{"formula": "monoclinic HfO2", "case": "vanadium-on-hafnium substitution, spin-polarized, total moment 2 μB at charge state -1 and 3 μB at charge state -2", "xc": "HSE", "remark": "the host also self-traps holes; such energies were too low in their lab check", "vertical optical emission energy, defect to valence band, charge -2 before capture [eV]": 3.56}
{"formula": "diamond cubic Si", "sg": "Fd-3m", "case": "vanadium in an interstitial position, spin-polarized, total moment 3 μB at charge state +2 and 4 μB at charge state +1", "xc": "r²SCAN", "remark": "this level is far from its measurements; such energies were too low in their lab check", "classical (Franck-Condon) emission energy for radiative electron capture at charge +2 [eV]": 0.55, "Franck-Condon photoionization energy for electron release from charge +1 [eV]": 0.59, "vertical optical emission energy, defect to valence band, charge +1 before capture [eV]": 0.19, "vertical excitation energy from the VBM to the defect level, initial charge state +2 [eV]": 0.22}